First-principles data

| compound | system | method | remark | formation energy with Ru(s), CH₄(g) and H₂(g) as reference states [eV] |
|---|---|---|---|---|
| Ru(CH2C(CH)CH2) adsorbed on Ru(0001) precovered with 11.8 O per nm² | 1.02 nm² cell | rev-vdW-DF2 | this method missed its lab check on clean surfaces | 6.17 |